First-principles data

BaNbF7 [P21/m, no. 11] was studied in r2SCAN, where its bandgap pressure coefficient α_P equals -1.7 meV/GPa, its theoretical band gap volume deformation potential equals 0.07 eV, its theoretical rate of change of the minimum vertical gap with the natural logarithm of volume equals -0.02 eV and its hydrostatic bulk modulus equals 43.5 GPa.
Ba4Se3S [Pmmm, no. 47] was studied in r²SCAN+rVV10, where its electron band mass equals 0.43 m_0.
SrRh2Bi2 [P21/m, no. 11] was studied in r2SCAN, where its shortest Rh–Bi distance equals 2.69 angstrom and its shortest Sr–Rh distance equals 3.19 angstrom.
Within r2SCAN, V6GaSi [Amm2, no. 38] is found to have a V 3d PDOS per atom integrated over occupied states of 4.0, a centroid of the occupied V 3d PDOS (E_F = 0) of -1.71 eV, a Ga 4s PDOS per atom integrated over occupied states of 1.2, a centroid of the occupied Ga 4s PDOS (E_F = 0) of -7.44 eV, a Ga 4p PDOS per atom integrated over occupied states of 2.7 and a centroid of the occupied Ga 4p PDOS (E_F = 0) of -3.05 eV.
Within r²SCAN+rVV10, Ca2TeS [P63/mmc, no. 194] is found to have an energy offset between the first and second valence bands of 0.00 eV.
SrRu2B2 [I4/mmm] was studied in r2SCAN, where its electric field gradient V_zz at Sr equals -12.6 ×10²¹ V/m², its Sr-site field-gradient asymmetry parameter equals 0.00, its modulus of the strontium nuclear quadrupole coupling e²Qq/h equals 93.2 MHz, its Sr NQR frequency ν_NQR (highest line) equals 15.5 MHz, its electric field gradient V_zz at Ru equals 16.8 ×10²¹ V/m² and its Ru-site field-gradient asymmetry parameter equals 0.00.
KLiO [Pnma, no. 62] was studied in HSE06, where its theoretical band gap equals 4.19 eV.
LaNiRhGa [R3m, no. 160] was studied in r2SCAN, where its Rh 4d PDOS per atom integrated over occupied states equals 8.4, its centroid of the occupied Rh 4d PDOS (E_F = 0) equals -2.55 eV, its Ga 4s PDOS per atom integrated over occupied states equals 1.2, its centroid of the occupied Ga 4s PDOS (E_F = 0) equals -7.17 eV, its Ga 4p PDOS per atom integrated over occupied states equals 2.2 and its centroid of the occupied Ga 4p PDOS (E_F = 0) equals -2.97 eV.